Simulation summary

When HfTiV2Zn12 (space group I4/mmm) is calculated with DFT-LDA (remark: doubtful: it includes the strain energy of another functional's geometry), the enthalpy of mixing ΔH_mix from the P4/mmm end members TiVZn6 and HfVZn6 is 2.125 meV per atom.